Calculated properties

Q: What does GGA-PBEsol give for hexagonal LiSrP (space group P6̄m2, #187) (remark: without LO-TO splitting)?
A: The top zone-centre optical mode is 434 cm-1.

Task: estimate the MACE-MPA-0 (machine-learned potential) result for NbTiN (space group P31m).
Answer: B_0 237 GPa

Task: estimate the LDA result for AlB2-type NbB2 (space group P6/mmm).
Answer: atomic volume 9.0 Å^3/atom

Q: What does PET-MAD-S 1.6 (machine-learned potential) give for TaPd5 (space group P2/m)?
A: The atomic volume is 15.3 Å^3/atom.

Q: What does GGA-PBEsol give for trigonal SrCaAg₂Ga₂ (space group P3̄m1, #164)?
A: The second-order elastic constant C33 is 49.56 GPa, the second-order elastic constant C44 is 21.38 GPa, the ν (Hill average) is 0.299, the longitudinal wave speed c_L in a polycrystal is 3.695 km/s, the transverse elastic wave velocity in the polycrystal is 1.977 km/s and the θ_D from elastic constants is 230.9 K.

Task: estimate the PET-MAD-S 1.6+D3(BJ) (machine-learned potential) result for LaHBr2 (space group R3m).
Answer: B_0 24 GPa

Q: What does MS-B86bl give for SnGe7C4 (space group P3m1) (-0.5% uniaxial strain along [11-20])?
A: The D(E) averaged from about 0.4 eV below to about 0.4 eV above E_F is 0.145 states/eV per atom.

Q: What does GGA-PBEsol give for tetragonal Mg₂SnGeAs₄ (space group I4̄, #82) (on the lattice of Cd2SnGeAs4)?
A: The calculated minimum direct band gap is 0.548 eV.

Task: estimate the BEEF-vdW result for tetragonal K₂CdSiSe₄ (space group I4̄2m, #121).
Answer: second-order elastic constant C13 8.40 GPa, second-order elastic constant C33 67.73 GPa, second-order elastic constant C44 7.94 GPa, ν (Hill average) 0.276, longitudinal wave speed c_L in a polycrystal 3.075 km/s and transverse elastic wave velocity in the polycrystal 1.712 km/s

Task: estimate the r²SCAN result for GaAl4Sb5 (space group Cm).
Answer: hole conductivity effective mass (directional harmonic mean) 0.176 m0

Task: estimate the rev-vdW-DF2 result for hexagonal titanium(IV) sulfide (TiS₂) (space group P6₃mc, #186).
Answer: D(E) averaged from about 0.2 eV below to about 0.2 eV above E_F 0.174 states/eV per atom

Q: What does vdW-DF3-opt1 give for tetragonal MgCdSn₂P₄ (space group I4̄, #82)?
A: The atomic volume is 25.1 Å^3/atom.

Task: estimate the MACE-MPA-0+D3(BJ) (machine-learned potential) result for ScHfTaO6 (space group P42nm) (+4.5% uniaxial strain along [100]).
Answer: atomic volume 12.3 Å^3/atom

Q: What does LDA give for tetragonal Mo₂Ru (space group I4/mmm, #139)?
A: The formation energy per atom is 0.24 eV atom⁻¹.

Q: What does HSE give for rhombohedral K₂TlAsI₆ (space group R3, #146)?
A: The calculated minimum direct band gap is 1.872 eV.

Q: What does r²SCAN give for rhombohedral Zn₂AlBiO₆ (space group R3, #146) (remark: without LO-TO splitting)?
A: The top zone-centre optical mode is 625 cm-1.